Formula; System; Functional; Result
gas-phase TS for protolytic formation of Mo(CH3S)F5 from MoF6 and CH3SH with release of HF; on the S = 0 spin surface; ωB97X-D3(BJ); "H-F distance (forming bond) 1.19 Å; H-F Mayer bond order (forming bond) 0.39"
gas-phase TS for protolytic formation of W(CH3CH2O)F5 from WF6 and CH3CH2OH with release of HF; on the S = 0 spin surface; ωB97X-D3(BJ); "H-F distance (forming bond) 1.08 Å; H-F Mayer bond order (forming bond) 0.60"
the gas-phase protolysis IrHF5 + H2 → IrH2F4 + HF; -; ωB97X-D3(BJ); "H-F distance (new bond in the second product) 0.93 Å; H-F Mayer bond order (new bond in the second product) 0.97"